Calculated properties

Compound & Symmetry & System & Functional & Remark & Result \\
\hline
Si$_{2}$S & No. 63 & at 2 GPa & r²SCAN+rVV10 & without LO-TO splitting & highest Γ-point phonon frequency 573 1/cm \\
TiV$_{2}$Si$_{6}$ & No. 21 & on the lattice of TiNb2Si6 & HSE & - & density of electronic states g(E) within roughly 0.2 eV on either side of the Fermi level 0.256 states/eV per atom \\